[r²SCAN on HSE06 geometries] zinc oxide, Cu_Zn-In_Zn associate, charge +1, spin 1/2, about C1 symmetry: total spin population on the Cu atoms = 0.68 electrons, total spin population on the In atoms = 0.00 electrons, total spin population on the O atoms = 0.30 electrons, total spin population on the Zn atoms = 0.02 electrons
[HSE06] monoclinic hafnia (P21/c), Y_Hf-Cu_i associate, charge -1, spin 1/2, about C1 symmetry (remark: this charge is never the stable one): total spin population on the Cu atoms = 0.26 electrons, total spin population on the Hf atoms = 0.38 electrons, total spin population on the O atoms = 0.36 electrons, total spin population on the Y atoms = 0.00 electrons